Simulation summary

formula, case, method, remark, interaction potential at an internuclear distance of 1.4 Å [eV], interaction potential at an internuclear distance of 2.2 Å [eV], interaction potential at an internuclear distance of 2.4 Å [eV]
an isolated pair of neutral Pd and Ag atoms, "lowest electronic state found, relative to the separate atoms", scalar-relativistic MP2, "not checked against measurements; less sure, as one determinant describes the pair poorly", 40.51, 0.006, -0.491